Crystal  Symmetry  Method  Remark  top zone-centre optical mode [cm⁻¹]
Ag4CuZn5  P4/mmm  PET-MAD-S 1.6 (machine-learned potential)  without LO-TO splitting  183
NNp2Sb  R-3m  DFT (PBEsol)  without LO-TO splitting  396
AgAlSe4Zn2  I-42m  DFT (PBEsol)  without LO-TO splitting  355
CuPSe  Pnma  DFT (PBEsol)  without LO-TO splitting  421
In2GaTeSe2  Cm  PET-OMat-S+D3(BJ) (machine-learned potential)  without LO-TO splitting  247
NbMnAs  P-62m  DFT (r2SCAN)  not the ground state; doubtful; without LO-TO splitting  302
CdHg2SSe2  Cmc21  Stillinger-Weber (force field)  without LO-TO splitting  352
Au4BaPd2  I4/mmm  PET-MAD-S 1.6 (machine-learned potential)  without LO-TO splitting  184
CuNiRhZn  F-43m  MACE-MPA-0 (machine-learned potential)  without LO-TO splitting  214
LaO6OsRb2  Fm-3m  MACE-MPA-0 (machine-learned potential)  without LO-TO splitting  760
BaMg2PtAu  I4mm  PET-MAD-S 1.6 (machine-learned potential)  without LO-TO splitting  267
Ir2Ni3  R-3m  DFT (PBEsol)  without LO-TO splitting  279
Mg3YZn3  P63/m  DFT (PBEsol)  without LO-TO splitting  263
AgAl2CuTe4  I-42m  MACE-MPA-0 (machine-learned potential)  without LO-TO splitting  295
Al4Ni3Ru  P4/mmm  DFT (PBEsol)  without LO-TO splitting  389
Cu3SbTe4  Pmn21  PET-MAD-S 1.6 (machine-learned potential)  without LO-TO splitting  184
Ag8P  I4/mmm  DFT (PBEsol)  without LO-TO splitting  161
MnPdTe4  C2/m  DFT (PBEsol)  without LO-TO splitting  231
Cl2HLa  R3m  PET-OMAD-S+D3(BJ) (machine-learned potential)  without LO-TO splitting  1234
Mg8Ag2In  Imm2  MACE-MPA-0 (machine-learned potential)  without LO-TO splitting  250
CaInNSr  Cmcm  PET-MAD-S 1.6 (machine-learned potential)  without LO-TO splitting  427
AgAu4Cu3Sn4  C2/m  DFT (PBEsol)  without LO-TO splitting  192
GeHfTi  P-62m  PET-OMat-S (machine-learned potential)  without LO-TO splitting  316
Ca3InN3  Cmcm  SevenNet-l3i5 (machine-learned potential)  without LO-TO splitting  543